DFT results

Q: What does PBEsol (partly with r2SCAN force constants) + T-matrix and Boltzmann transport give for H substituting for C (HC) in 3C-silicon carbide (1×10²⁰ cm⁻³ defects in the +1 charge state, H displaced on relaxation into an interstitial–vacancy-like pair, without phonon–carrier scattering) (remark: the same calculation in r2SCAN missed its lab check on dopants that give free carriers; the defect's scattering is probably a little low; from a small supercell, whose images affect the defect strongly)?
A: The mean phonon-defect scattering rate from the force-constant change alone (2 THz) is 1.8 ns⁻¹, the mean phonon-defect scattering rate from the force-constant change alone (3 THz) is 21 ns⁻¹, the mean phonon-defect scattering rate from the force-constant change alone (4 THz) is 250 ns⁻¹, the mean phonon-defect scattering rate from the force-constant change alone (6 THz) is 240 ns⁻¹, the mean phonon-defect scattering rate from the force-constant change alone (8 THz) is 140 ns⁻¹ and the mean phonon-defect scattering rate from the force-constant change alone (12 THz) is 110 ns⁻¹.

Task: estimate the PBEsol (partly with r2SCAN force constants) + T-matrix and Boltzmann transport result for a H interstitial (Hᵢ) in beta-gallium oxide (C2/m) (charge state +1, free-carrier scattering neglected, defect concentration 1 × 10²⁰ cm⁻³) (remark: the same calculation in r2SCAN missed its lab check on dopants that give free carriers; the defect's scattering is probably a little low; the longest shear waves are probably too slow; rough, as an atom is too loosely held to be harmonic).
Answer: mean phonon-defect scattering rate from the force-constant change alone (1 THz) 0.15 ns⁻¹